CdZnO2 [R3m] was studied in r2SCAN+rVV10, where its calculated smallest direct gap equals 0.283 eV.

ZnSnSb2 [I-42d, #122] (biaxial ε_∥ = +2.4%, (001) plane) was studied in SevenNet-0 (machine-learned potential), where its V/N equals 33.1 Å3/atom.